First-principles data

compound; space group; theory; result
orthorhombic TiFe2Co3; Cmmm; r2SCAN meta-GGA; "mean Bader basin volume (Ti) 9.3 Å³; mean Bader basin volume (Fe) 11.5 Å³; mean Bader basin volume (Co) 13.4 Å³"
trigonal Mg4Pd2Zn3; P-3m1; r2SCAN meta-GGA; "mean Bader basin volume (Mg) 5.9 Å³; mean Bader basin volume (Pd) 29.0 Å³; mean Bader basin volume (Zn) 21.3 Å³"
triclinic C2H14CuF8N2O4V2; P-1; r²SCAN+U+rVV10; mean Bader basin volume (F) 13.8 Å³
Zr8Zn; I4/mmm; r2SCAN meta-GGA; "mean Bader basin volume (Zr) 22.0 Å³; mean Bader basin volume (Zn) 23.5 Å³"